Crystal & Symmetry & Theory & Mean density of states in a window of roughly ±0.4 eV centred on E$_{F}$ [states/eV per atom] \\
\hline
Y$_{3}$Zn$_{4}$Al$_{7}$ & C2/m, No. 12 & GGA-PBEsol & 0.368 \\